VO2(OH)·H2O in Pc was studied in r2SCAN+rVV10, where its shear modulus equals 28 GPa and its Young's modulus equals 71 GPa.

Within r2SCAN+rVV10, MgZn2Te3 in I-4m2 is found to have a bulk modulus of 47 GPa.

Within DFT (r2SCAN), strontium palladium fluoride (SrPdF6) in R-3 is found to have a net moment of 0.00 μB/atom.

Ca4PoSe3 in R-3m was studied in DFT (r2SCAN), where its calculated band gap equals 1.43 eV.